When Ba$_{3}$PdO$_{4}$ in I4/mmm is calculated with hybrid DFT (HSE06), the enthalpy of formation is -2.09 eV atom⁻¹.
When LaPt$_{2}$As$_{2}$ in I4/mmm is calculated with DFT (LDA), the enthalpy of formation is -0.91 eV atom⁻¹.
We ran DFT (r2SCAN) on La$_{3}$MoO$_{6}$ in R-3 (remark: not the ground state) and found that its enthalpy of formation is -3.19 eV atom⁻¹.
We ran DFT (LDA) on half-Heusler ZrPtPb and found that its enthalpy of formation is -0.79 eV atom⁻¹.
When LiAg in Fd-3m is calculated with DFT (LDA), the enthalpy of formation is -0.16 eV atom⁻¹.
We ran N12 on Ba$_{2}$AgPO$_{6}$ in I4/m and found that its enthalpy of formation is -1.80 eV atom⁻¹.
We ran DFT (PBEsol) on Ba$_{2}$CrTaSO$_{5}$ in I4mm (remark: not the ground state) and found that its enthalpy of formation is -2.49 eV atom⁻¹.
When YScF$_{6}$ in Fm-3m is calculated with PET-MAD-S 1.6 (machine-learned potential), the enthalpy of formation is -4.35 eV atom⁻¹.
We ran DFT (r2SCAN) on CrGaV$_{2}$O$_{8}$ in C2/m and found that its enthalpy of formation is -2.42 eV atom⁻¹.
When ordered In$_{0.75}$Al$_{0.25}$P$_{0.75}$Sb$_{0.25}$ in Cm is calculated with DFT (LDA) (remark: doubtful: it includes the strain energy of another functional's geometry), the enthalpy of formation is -0.20 eV atom⁻¹.
We ran DFT (r2SCAN) on ordered NaMg$_{0.5}$Zn$_{0.5}$Sb$_{0.25}$As$_{0.75}$ in Fmm2 and found that its enthalpy of formation is -0.50 eV atom⁻¹.
Measurements on HfIr (phase not stated) find a formation enthalpy of -196.1 kJ/mol, or -1.016 eV/atom (crystal structure not reported). We ran PET-MAD-S 1.6 (machine-learned potential) on HfIr in P4/mmm and found that its enthalpy of formation is -0.96 eV atom⁻¹.